DFT results

## Ba3V6O17(O2) (P1)
G0W0@r2SCAN (with r2SCAN's spin-orbit coupling added) results
calculated spin-orbit-corrected G0W0 minimum direct gap: 4.84 eV
calculated energy difference between the lowest direct and fundamental quasiparticle gaps (G₀W₀ including spin–orbit coupling): 0.02 eV

## Li4CaLaSbTe2Se (P3m1)
G0W0@r2SCAN (with r2SCAN's spin-orbit coupling added) results
calculated spin-orbit-corrected G0W0 minimum direct gap: 2.04 eV
calculated energy difference between the lowest direct and fundamental quasiparticle gaps (G₀W₀ including spin–orbit coupling): 0.58 eV

## SnS (Pca2_1)
G0W0@r2SCAN (with r2SCAN's spin-orbit coupling added) results
calculated spin-orbit-corrected G0W0 minimum direct gap: 1.39 eV
calculated energy difference between the lowest direct and fundamental quasiparticle gaps (G₀W₀ including spin–orbit coupling): 0.00 eV

## CdGa2SiAs4 (I-42m)
G0W0@r2SCAN (with r2SCAN's spin-orbit coupling added) results
calculated spin-orbit-corrected G0W0 minimum direct gap: 1.27 eV
calculated energy difference between the lowest direct and fundamental quasiparticle gaps (G₀W₀ including spin–orbit coupling): 0.00 eV

## Na2BiSbSe4 (P2/m)
G0W0@r2SCAN (with r2SCAN's spin-orbit coupling added) results
calculated spin-orbit-corrected G0W0 minimum direct gap: 1.42 eV
calculated energy difference between the lowest direct and fundamental quasiparticle gaps (G₀W₀ including spin–orbit coupling): 0.17 eV

## Mg2SnSe2I2 (R-3m)
G0W0@r2SCAN (with r2SCAN's spin-orbit coupling added) results
calculated spin-orbit-corrected G0W0 minimum direct gap: 2.15 eV
calculated energy difference between the lowest direct and fundamental quasiparticle gaps (G₀W₀ including spin–orbit coupling): 0.02 eV

## Ca2MgTeSe2 (Immm)
G0W0@r2SCAN (with r2SCAN's spin-orbit coupling added) results
calculated spin-orbit-corrected G0W0 minimum direct gap: 3.27 eV
calculated energy difference between the lowest direct and fundamental quasiparticle gaps (G₀W₀ including spin–orbit coupling): 0.00 eV

## ScSbSe3 (C2/c)
G0W0@r2SCAN (with r2SCAN's spin-orbit coupling added) results
calculated spin-orbit-corrected G0W0 minimum direct gap: 1.68 eV
calculated energy difference between the lowest direct and fundamental quasiparticle gaps (G₀W₀ including spin–orbit coupling): 0.04 eV

## Tl3CdBr2Cl3 (C2/m)
G0W0@r2SCAN (with r2SCAN's spin-orbit coupling added) results
calculated spin-orbit-corrected G0W0 minimum direct gap: 3.90 eV
calculated energy difference between the lowest direct and fundamental quasiparticle gaps (G₀W₀ including spin–orbit coupling): 0.34 eV

## α-MoO3 (Pnma)
G0W0@r2SCAN (with r2SCAN's spin-orbit coupling added) results
calculated spin-orbit-corrected G0W0 minimum direct gap: 4.72 eV
calculated energy difference between the lowest direct and fundamental quasiparticle gaps (G₀W₀ including spin–orbit coupling): 0.97 eV

## In7AsP6 (R3)
G0W0@r2SCAN (with r2SCAN's spin-orbit coupling added) results
calculated spin-orbit-corrected G0W0 minimum direct gap: 1.25 eV
calculated energy difference between the lowest direct and fundamental quasiparticle gaps (G₀W₀ including spin–orbit coupling): 0.00 eV

## HfGe8Si3Se24 (P1)
G0W0@r2SCAN (with r2SCAN's spin-orbit coupling added) results
calculated spin-orbit-corrected G0W0 minimum direct gap: 2.59 eV
calculated energy difference between the lowest direct and fundamental quasiparticle gaps (G₀W₀ including spin–orbit coupling): 0.10 eV

## MgGa2Se4 (Pnnm)
G0W0@r2SCAN (with r2SCAN's spin-orbit coupling added) results
calculated spin-orbit-corrected G0W0 minimum direct gap: 2.83 eV
calculated energy difference between the lowest direct and fundamental quasiparticle gaps (G₀W₀ including spin–orbit coupling): 0.00 eV

## Y2Th4SnSe12 (C2/m)
G0W0@r2SCAN (with r2SCAN's spin-orbit coupling added) results
calculated spin-orbit-corrected G0W0 minimum direct gap: 3.12 eV
calculated energy difference between the lowest direct and fundamental quasiparticle gaps (G₀W₀ including spin–orbit coupling): 0.15 eV

## Ba2Y2Si2O9 (P2_1/c)
G0W0@r2SCAN (with r2SCAN's spin-orbit coupling added) results
calculated spin-orbit-corrected G0W0 minimum direct gap: 7.03 eV
calculated energy difference between the lowest direct and fundamental quasiparticle gaps (G₀W₀ including spin–orbit coupling): 0.00 eV

## Zn2GaGeSiAs5 (C222_1)
G0W0@r2SCAN (with r2SCAN's spin-orbit coupling added) results
calculated spin-orbit-corrected G0W0 minimum direct gap: 1.50 eV
calculated energy difference between the lowest direct and fundamental quasiparticle gaps (G₀W₀ including spin–orbit coupling): 0.00 eV

## SnO2 (P2_1/c)
G0W0@r2SCAN (with r2SCAN's spin-orbit coupling added) results
calculated spin-orbit-corrected G0W0 minimum direct gap: 3.69 eV
calculated energy difference between the lowest direct and fundamental quasiparticle gaps (G₀W₀ including spin–orbit coupling): 0.08 eV

## Sr4H2O3 (R-3m)
G0W0@r2SCAN (with r2SCAN's spin-orbit coupling added) results
calculated spin-orbit-corrected G0W0 minimum direct gap: 5.11 eV
calculated energy difference between the lowest direct and fundamental quasiparticle gaps (G₀W₀ including spin–orbit coupling): 0.94 eV

## SrCa2Sn2O7 (Cmc2_1)
G0W0@r2SCAN (with r2SCAN's spin-orbit coupling added) results
calculated spin-orbit-corrected G0W0 minimum direct gap: 5.00 eV
calculated energy difference between the lowest direct and fundamental quasiparticle gaps (G₀W₀ including spin–orbit coupling): 0.14 eV

## chalcopyrite CdGeP2 (I-42d)
G0W0@r2SCAN (with r2SCAN's spin-orbit coupling added) results
calculated spin-orbit-corrected G0W0 minimum direct gap: 1.64 eV
calculated energy difference between the lowest direct and fundamental quasiparticle gaps (G₀W₀ including spin–orbit coupling): 0.00 eV

## Ca3GeSe2S2 (R-3m)
G0W0@r2SCAN (with r2SCAN's spin-orbit coupling added) results
calculated spin-orbit-corrected G0W0 minimum direct gap: 2.81 eV
calculated energy difference between the lowest direct and fundamental quasiparticle gaps (G₀W₀ including spin–orbit coupling): 0.14 eV

## CdZn2Te3 (Cc)
G0W0@r2SCAN (with r2SCAN's spin-orbit coupling added) results
calculated spin-orbit-corrected G0W0 minimum direct gap: 1.96 eV
calculated energy difference between the lowest direct and fundamental quasiparticle gaps (G₀W₀ including spin–orbit coupling): 0.00 eV

## Li2TeO4 (P4_122)
G0W0@r2SCAN (with r2SCAN's spin-orbit coupling added) results
calculated spin-orbit-corrected G0W0 minimum direct gap: 5.61 eV
calculated energy difference between the lowest direct and fundamental quasiparticle gaps (G₀W₀ including spin–orbit coupling): 0.02 eV

## Pb2SiO5 (C2/c)
G0W0@r2SCAN (with r2SCAN's spin-orbit coupling added) results
calculated spin-orbit-corrected G0W0 minimum direct gap: 3.41 eV
calculated energy difference between the lowest direct and fundamental quasiparticle gaps (G₀W₀ including spin–orbit coupling): 0.02 eV